BP<sub>3</sub>N<sub>6</sub> in P1, No. 1 was studied in r2SCAN meta-GGA, where its calculated band gap equals 4.50 eV.
LaW2As5 in P21/m was studied in r2SCAN+rVV10, where its calculated band gap equals 0.00 eV.
Cs2PtGe3 in P-62m was studied in HSE06 hybrid DFT, where its calculated band gap equals 0.00 eV.
NiTiTe<sub>4</sub> in P2<sub>1</sub>/m, No. 11 was studied in r2SCAN+rVV10, where its calculated band gap equals 0.00 eV.
Within HSE06 hybrid DFT, Fe2TiO5 in Cmcm is found to have a calculated band gap of 3.53 eV. As measured, it has a band gap of 2.3 eV (pseudobrookite).
Within an optimally tuned hybrid with spin-orbit coupling, Li<sub>4</sub>Lu<sub>7</sub>HfTa<sub>4</sub>O<sub>23</sub>N in P1, No. 1 is found to have a calculated band gap of 5.68 eV.
Within HSE06 hybrid DFT, FeCN<sub>3</sub>H<sub>6</sub>S<sub>2</sub> in P-1, No. 2 is found to have a calculated band gap of 2.84 eV.
Y5C3P in P2/m was studied in r2SCAN meta-GGA, where its calculated band gap equals 0.00 eV.
Within r2SCAN0, Na<sub>3</sub>AlF<sub>6</sub> in P2<sub>1</sub>/c, No. 14 is found to have a calculated band gap of 10.82 eV.
Within r2SCAN+rVV10, GeSb<sub>2</sub>Se<sub>6</sub> in P1, No. 1 is found to have a calculated band gap of 1.20 eV.
Fe<sub>2</sub>CoBe<sub>7</sub>Al<sub>2</sub> in R-3m, No. 166 was studied in r2SCAN meta-GGA, where its calculated band gap equals 0.00 eV.
Mg<sub>4</sub>Ni<sub>2</sub>SiO<sub>8</sub> in I4/mmm, No. 139 was studied in r2SCAN+U, where its calculated band gap equals 3.69 eV.